Simulation summary

Mn2Rh3Ni3 [P-4m2, No. 115] | MACE-MPA-0 (machine-learned potential) | c44: 123.5 GPa | Poisson's ratio (Hill): 0.282 | aggregate compressional wave velocity VP: 5.827 km/s | shear sound speed (polycrystalline): 3.213 km/s | Debye temperature ΘD from the average sound velocity: 454.8 K
Sr2ZrSnO6 [P4/mmm] | MACE-MPA-0 (machine-learned potential) | average volume per atom: 14.3 Å^3/atom
Pt3NiSi4 [Pm, No. 6], +1% isotropic strain within the (010) plane | DFT-PBE | average volume per atom: 14.7 Å^3/atom
Hf3Al3C5 [P63/mmc], +2% biaxial strain in the (0001) plane, other dimensions held | rSCAN | DOS near EF (about ±0.4 eV): 0.080 states/eV per atom
Co3RuSi8 [Pmmm, No. 47] | PET-OMat-S (machine-learned potential) | lowest optical phonon frequency at Γ (imaginary shown as negative): 100.0 1/cm
PtAsCu6 [Fm-3m, No. 225] | DFT-PBE | average volume per atom: 13.1 Å^3/atom
ordered InSb0.5As0.5 [P-4m2, No. 115], +1% isotropic strain within the (001) plane | DFT-PBE | average volume per atom: 33.3 Å^3/atom
Mn2SbPSe6 [R3], +1.2% biaxial strain in the (0001) plane | rVV10 | average volume per atom: 24.6 Å^3/atom
PbFe2ZrO6 [R3, No. 146], +2% strain along the [0001] axis, no transverse cell relaxation | DFT-PBE | magnetic moment per atom: 0.00 μB per atom
ZnBi2S4, sheet | DFT-r2SCAN | calculated band gap: 1.57 eV
Cd2ZnSeTe2 [P3m1, No. 156], -1.6% isotropic strain within the (10-10) plane | DFT-PBE (remark: doubtful: it includes the strain energy of another functional's geometry) | strain energy: 10.19 meV atom⁻¹
ZnHgSeTe [R3m, No. 160] | SevenNet-0 (machine-learned potential) | shear modulus (VRH average): 12.06 GPa | VRH Young's modulus: 32.98 GPa | c11: 57.94 GPa | c12: 31.60 GPa | c13: 31.44 GPa | c33: 70.71 GPa